Simulation summary

1. InZnAsTe (R3m), (11-20) slab, terminated by InZnAsTe over InZnAsTe, from the bulk band edges: HSE06 EA 4.42 eV
2. calcium hafnium zirconium nitride (Ca3HfZr2N6) (C2/m), (100) slab, terminated by N over CaZr, N, N and CaHf, from the bulk band edges: HSE06 ionisation energy 3.82 eV
3. half-Heusler SnPdHf, Hf_i migration, path: the easiest: r2SCAN on a learned potential's paths migration barrier 2.37 eV
4. HfZrO4 (Pc), Ga on Hf's site next to La on Zr's site, an ordered alloy: HSE06 (remark: some electrons of Ga_Hf–La_Zr(-4) may be the host's own; the host may rearrange around Ga_Hf–La_Zr(-4); shallow levels aren't counted) minimum stable charge -4 e